First-principles data

Q: What does ωB97X-D3(BJ) give for gaseous Mo(CO)4(OH2)⁻ (doublet, anion of: aquatetracarbonylmolybdenum)?
A: The largest C-Mo-O angle is 180 degrees.

Task: estimate the DFT (r2SCAN) result for K₃Au₅Pb in Imma, no. 74 (geometry optimized at the r²SCAN level, axis convention a < c < b).
Answer: ballistic conductance per area (across the (001) plane) 0.132 ×10¹⁵ S/m², ballistic conductance per area (across the (100) plane) 0.234 ×10¹⁵ S/m², ballistic conductance per area (across the (010) plane) 0.104 ×10¹⁵ S/m², ballistic conductance per area (across the (110) plane) 0.230 ×10¹⁵ S/m², ballistic conductance per area (across the (101) plane) 0.212 ×10¹⁵ S/m² and ballistic conductance per area (across the (011) plane) 0.129 ×10¹⁵ S/m²

Q: What does r2SCAN+rVV10 give for Ge2H6 adsorbed on bare Cu(111) (coverage 1.14 per nm², reacted: split into Ge2H5 (on Cu) and H (on Cu), 1 Ge-H bond opened) (remark: this method missed its lab check; other products may be lower)?
A: The reactive adsorption energy from the gas (negative if exothermic) is -1.52 eV.

Q: What does B2GP-PLYP-D3(BJ)//ωB97X-D3(BJ) give for the reaction RhF₂Cl(g) + e⁻ → RhF₂⁻(g) + Cl(g) (remark: not checked against measurements)?
A: The thermochemical threshold energy at 0 K is -0.66 eV.